[rev-vdW-DF2//r²SCAN+rVV10] otherwise Cl-passivated Ge(001)-2×1 surface, reaction SiCl4(g) → SiCl3* + Cl* (dissociative adsorption) at the two atoms of one dimer (bare Ge and bare Ge), 2.56 nm² simulation cell (remark: r2SCAN+rVV10 missed its lab check on barriers): E_a from the adsorbed state = 0.93 eV, ΔE‡ measured from the infinitely separated reactants = 0.35 eV, barrier for the reverse reaction = 1.31 eV, energetic span δE, max(E_j − E_i) with state j after state i = 0.93 eV
[r²SCAN+rVV10] α-cristobalite SiO2(101) surface with 4.9 single silanols/nm², etch step (*O)SiF3 + HBr(g) → *OH + SiBrF3(g) (HBr breaking the last Si-O back bond; once the site has reacted with 2 HF), lateral cell size: 1.63 nm² (remark: this method missed its lab check on barriers; a higher saddle may lie on the way; the saddle covers only a later part of the step): E_a (from the adsorbed state) = 1.33 eV
[HSE06-D3(BJ)//r²SCAN+rVV10 with a CCSD(T) cluster correction] Si(100)-2×1 with the dangling bond of every dimer atom saturated by one H, etch step (*Si)2(*SiH)SiH + CF3(g) → (*Si)2(*SiH)Si• + CHF3(g) (CF3• taking H), lateral cell size: 1.18 nm² (remark: this method missed its lab check on barriers; semilocal DFT tends to lower or remove radicals' barriers): E_a (from the adsorbed state) = 0.15 eV, transition-state energy minus the sum of the isolated reactant energies = 0.03 eV, E_a,rev (from adsorbed products) = 1.47 eV, max(E_later − E_earlier) over all pairs of states on the reaction pathway, desorption included = 0.16 eV
[r²SCAN+rVV10] amorphous Si3N4 with 4.3 NH2 and 4.3 NH per nm², etch step (*N)3Si(NH2) + HCl(g) → (*N)2SiCl(NH2) + *NH (HCl breaking the Si-N back bond), initial Si site coordination: 4 N at 1.73/1.73/1.79/1.79 Å, A_cell = 1.16 nm² (remark: this method missed its lab check on barriers; a higher saddle may lie on the way; its edge-sharing tetrahedra may be unusually reactive; one patch of a glass that a learned potential made; one site of one small amorphous model; the saddle covers only a later part of the step; the surface is metastable, as it has a lower form): E_a from the adsorbed state = 1.69 eV, relative energy of the transition state, with the separated reactants as zero = 0.35 eV